Within HSE12, Mg2Si (space group Fm-3m, no. 225) (+3% [001]/[110] shear strain) is found to have a calculated energy gap of 0.58 eV. In the lab, unstrained Mg2Si (antifluorite, Fm-3m) shows a band gap of 0.77 eV (0 K). Sn2PbSiO8 (space group C2/m, no. 12) was studied in DFT-r2SCAN (remark: without LO-TO splitting), where its ω_max(Γ) equals 782 cm-1. MnRh2Ga (space group Fm-3m, no. 225) (-0.75% uniaxial deformation along [001]) was studied in HSEsol, where its atomic volume equals 13.4 Å³/atom. Au3Pd2 (space group I4/mmm) was studied in DFT (LDA) (remark: doubtful: it includes the strain energy of another functional's geometry), where its formation energy from the elements equals -0.06 eV/atom. ordered Sn0.25Si0.75 (space group Pmmn, no. 59) (-2.25% (010) biaxial strain) was studied in evGW0@r2SCAN (remark: doubtful), where its calculated energy gap equals 0.60 eV. TiPdNiSn (space group F-43m, no. 216) was studied in OFR2, where its atomic volume equals 15.1 Å³/atom. tetragonal SrSnO3 was studied in DFT-HSE06, where its density equals 6.407 g cm⁻³, its mean nearest-neighbour (NN) spacing equals 2.157 Å, its cell length a equals 5.668 Å, its length of lattice vector c equals 8.205 Å and its mean Sn–neighbor distance (6 nearest neighbors) equals 2.049 Å. In experiments on SrSnO3 (orthorhombic, Pnma), the density is 6.56 g/cm³ (powder, X-ray density). Within PET-OMAD-S (machine-learned potential), Y2ZrScP2 (space group Immm) (remark: without LO-TO splitting) is found to have an ω_max(Γ) of 271 cm-1.